First-principles data

Q: What does GW (G0W0 from PBE) give for HfSSe [P3m1, trigonal] (+1.5% [0001] uniaxial strain)?
A: The calculated band gap E$_g$ is 1.28 eV.

Q: What does r²SCAN give for PbTi2SiO8 [P3m1] (at 2 GPa)?
A: The electron effective mass m* is 0.83 m_0.